Relaxed structures from a DFT study of the etch step (*Si)2SiI2 + HI(g) → (*Si)SiI3 + *SiH (HI breaking the Si-Si back bond; once the site has reacted with 1 HI) on Si(100)-(2×1), with one H on each dimer atom

They can include metastable forms, forms that only their symmetry keeps from distorting, and reference structures, such as a clean host or a free molecule. Many lattices were held, and may come from another functional. Learned potentials proposed many of the starting structures, and made any amorphous part.

A slab (25 H, 3 I and 56 Si atoms), relaxed in r2SCAN+rVV10 with the first 32 atoms held:
84
Lattice="10.8715 0 0 0 10.8715 0 0 0 27.5" pbc="T T F"
H 0.806 0.806 6.005
H 6.239 0.804 6
H 1.912 1.912 6.005
H 7.35 1.914 6
H 3.524 3.524 6.005
H 8.957 3.522 6
H 4.63 4.63 6.005
H 10.068 4.632 6
H 0.804 6.239 6
H 6.242 6.242 6.005
H 7.348 7.348 6.005
H 1.914 7.35 6
H 3.522 8.957 6
H 8.959 8.959 6.005
H 4.632 10.068 6
H 10.066 10.066 6.005
Si 0 0 6.928
Si 5.436 0 6.928
Si 2.718 2.718 6.928
Si 8.154 2.718 6.928
Si 0 5.436 6.928
Si 5.436 5.436 6.928
Si 2.718 8.154 6.928
Si 8.154 8.154 6.928
Si 4.077 1.359 8.287
Si 9.513 1.359 8.287
Si 1.359 4.077 8.287
Si 6.795 4.077 8.287
Si 4.077 6.795 8.287
Si 9.513 6.795 8.287
Si 1.359 9.513 8.287
Si 6.795 9.513 8.287
Si 8.126 0.027 9.643
Si 0.003 2.739 9.639
Si 5.461 2.697 9.643
Si 8.159 5.423 9.646
Si 2.691 5.464 9.649
Si 0.02 8.132 9.641
Si 5.421 8.144 9.642
Si 2.732 10.86 9.628
Si 1.391 1.378 10.941
Si 4.079 4.082 10.92
Si 9.507 9.511 10.912
Si 9.547 4.107 11.034
Si 6.757 6.752 10.977
Si 4.059 9.493 11.014
Si 6.794 1.368 11.084
Si 1.352 6.801 11.09
Si 0.003 0.017 12.21
Si 8.151 8.134 12.222
Si 2.777 2.731 12.281
Si 5.372 5.387 12.344
Si 8.199 2.782 12.408
Si 5.387 10.825 12.403
Si 10.859 5.457 12.497
Si 2.692 8.202 12.459
Si 9.592 1.333 13.654
Si 4.021 1.359 13.729
Si 1.415 3.977 13.721
Si 6.83 9.428 13.651
Si 1.256 9.618 13.726
Si 6.787 4.131 13.752
Si 4.101 6.811 13.761
Si 9.427 6.902 13.763
H 6.873 1.257 14.385
Si 5.873 2.267 14.848
Si 8.575 10.454 14.826
Si 0.491 2.198 14.948
Si 10.263 8.793 14.911
Si 2.202 0.506 14.963
Si 7.639 5.961 14.977
Si 5.944 7.677 14.958
Si 2.755 5.369 15.058
H 8.204 10.818 16.225
H 5.949 2.119 16.32
H 0.089 2.594 16.329
H 5.59 8.101 16.341
H 2.568 0.124 16.357
H 8.01 5.601 16.376
H 10.508 8.659 16.368
I 1.043 6.241 16.628
I 4.268 4.453 16.792
H 2.792 7.974 17.948
I 3.622 9.017 18.878

A slab (25 H, 3 I and 56 Si atoms), relaxed in r2SCAN+rVV10 with the first 32 atoms held:
84
Lattice="10.8715 0 0 0 10.8715 0 0 0 27.5" pbc="T T F"
H 0.806 0.806 6.005
H 6.239 0.804 6
H 1.912 1.912 6.005
H 7.35 1.914 6
H 3.524 3.524 6.005
H 8.957 3.522 6
H 4.63 4.63 6.005
H 10.068 4.632 6
H 0.804 6.239 6
H 6.242 6.242 6.005
H 7.348 7.348 6.005
H 1.914 7.35 6
H 3.522 8.957 6
H 8.959 8.959 6.005
H 4.632 10.068 6
H 10.066 10.066 6.005
Si 0 0 6.928
Si 5.436 0 6.928
Si 2.718 2.718 6.928
Si 8.154 2.718 6.928
Si 0 5.436 6.928
Si 5.436 5.436 6.928
Si 2.718 8.154 6.928
Si 8.154 8.154 6.928
Si 4.077 1.359 8.287
Si 9.513 1.359 8.287
Si 1.359 4.077 8.287
Si 6.795 4.077 8.287
Si 4.077 6.795 8.287
Si 9.513 6.795 8.287
Si 1.359 9.513 8.287
Si 6.795 9.513 8.287
Si 8.128 0.026 9.644
Si 0.008 2.735 9.643
Si 5.458 2.693 9.643
Si 8.165 5.421 9.629
Si 0.021 8.132 9.642
Si 5.417 8.148 9.639
Si 2.73 10.864 9.64
Si 2.692 5.462 9.65
Si 4.075 4.076 10.923
Si 6.776 6.757 10.945
Si 9.512 9.516 10.913
Si 1.401 1.39 10.968
Si 9.538 4.102 11.017
Si 4.045 9.478 11.027
Si 6.788 1.362 11.084
Si 1.353 6.802 11.091
Si 0.017 0.007 12.22
Si 8.141 8.143 12.213
Si 2.768 2.771 12.33
Si 5.418 5.378 12.292
Si 8.201 2.775 12.402
Si 5.37 10.824 12.4
Si 10.833 5.463 12.471
Si 2.694 8.172 12.493
Si 9.597 1.33 13.646
Si 6.816 9.43 13.647
Si 4.021 1.36 13.745
Si 6.797 4.136 13.737
Si 4.167 6.751 13.726
Si 9.413 6.902 13.741
Si 1.359 4.036 13.753
Si 1.249 9.603 13.759
H 6.892 1.277 14.314
Si 5.895 2.265 14.831
Si 8.559 10.461 14.811
Si 10.227 8.783 14.912
Si 2.194 0.512 14.976
Si 0.479 2.207 14.956
Si 2.792 5.381 15.049
Si 7.646 5.956 14.973
Si 5.952 7.666 14.953
H 8.188 10.834 16.207
H 6.073 2.128 16.295
H 0.064 2.571 16.34
H 5.555 8.072 16.332
H 2.554 0.138 16.374
H 8.027 5.593 16.368
H 10.358 8.59 16.378
I 1.733 6.972 16.618
I 3.842 3.952 16.773
H 0.094 5.131 18.023
I 9.97 4.283 18.989

A slab (25 H, 3 I and 56 Si atoms), relaxed in r2SCAN+rVV10 with the first 32 atoms held:
84
Lattice="10.8715 0 0 0 10.8715 0 0 0 27.5" pbc="T T F"
H 0.806 0.806 6.005
H 6.239 0.804 6
H 1.912 1.912 6.005
H 7.35 1.914 6
H 3.524 3.524 6.005
H 8.957 3.522 6
H 4.63 4.63 6.005
H 10.068 4.632 6
H 0.804 6.239 6
H 6.242 6.242 6.005
H 7.348 7.348 6.005
H 1.914 7.35 6
H 3.522 8.957 6
H 8.959 8.959 6.005
H 4.632 10.068 6
H 10.066 10.066 6.005
Si 0 0 6.928
Si 5.436 0 6.928
Si 2.718 2.718 6.928
Si 8.154 2.718 6.928
Si 0 5.436 6.928
Si 5.436 5.436 6.928
Si 2.718 8.154 6.928
Si 8.154 8.154 6.928
Si 4.077 1.359 8.287
Si 9.513 1.359 8.287
Si 1.359 4.077 8.287
Si 6.795 4.077 8.287
Si 4.077 6.795 8.287
Si 9.513 6.795 8.287
Si 1.359 9.513 8.287
Si 6.795 9.513 8.287
Si 8.126 0.027 9.644
Si 0.005 2.737 9.64
Si 5.461 2.696 9.643
Si 8.161 5.423 9.641
Si 0.021 8.132 9.642
Si 5.42 8.145 9.642
Si 2.734 10.859 9.629
Si 2.692 5.463 9.651
Si 1.396 1.376 10.945
Si 4.079 4.08 10.922
Si 9.508 9.511 10.913
Si 9.547 4.108 11.028
Si 6.761 6.752 10.969
Si 4.054 9.488 11.019
Si 6.792 1.367 11.085
Si 1.354 6.801 11.091
Si 0.008 0.011 12.213
Si 8.147 8.135 12.22
Si 2.777 2.736 12.289
Si 5.38 5.386 12.335
Si 8.201 2.784 12.403
Si 5.381 10.824 12.405
Si 10.854 5.459 12.492
Si 2.691 8.194 12.472
Si 9.594 1.336 13.646
Si 6.825 9.427 13.649
Si 4.018 1.359 13.737
Si 1.403 3.983 13.72
Si 6.793 4.134 13.748
Si 1.253 9.614 13.741
Si 4.112 6.797 13.76
Si 9.425 6.906 13.759
H 6.873 1.265 14.315
Si 5.886 2.262 14.834
Si 8.568 10.462 14.816
Si 0.487 2.201 14.949
Si 10.249 8.798 14.914
Si 2.198 0.509 14.972
Si 7.645 5.96 14.976
Si 5.947 7.673 14.959
Si 2.764 5.355 15.051
H 8.193 10.837 16.211
H 6.023 2.081 16.298
H 0.084 2.599 16.329
H 5.582 8.089 16.343
H 2.56 0.129 16.366
H 8.024 5.601 16.374
H 10.462 8.662 16.377
I 1.126 6.355 16.617
I 4.202 4.317 16.777
H 2.866 7.983 18.022
I 3.723 8.998 18.959
